Calculated properties

compound & symmetry & method & result \\
\hline
KLaSn2O6 & P4/mmm & HSE06@PBE & calculated band gap 3.6 eV \\
HfZr3N4 & Pm-3m & DFT-PBEsol & lowest optical phonon at the zone centre (negative if imaginary) 166.6 cm⁻¹ \\